{"formula": "CCHCHCHC(C)CHC + O → CCHC(C)CHCHCC + OH reaction with all species adsorbed on Ru(0001)", "xc": "rev-vdW-DF2", "C–H distance in the transition state, breaking bond [angstrom]": 1.48, "length of the forming H-O bond in the transition state [angstrom]": 1.19, "magnitude of the imaginary frequency at the transition state in the rigid-slab approximation [cm-1]": 1447, "Bader charge on the adsorbate in the transition state (net) [e]": -2.12, "ΔE_ZPE‡ for the forward reaction [eV]": -0.19}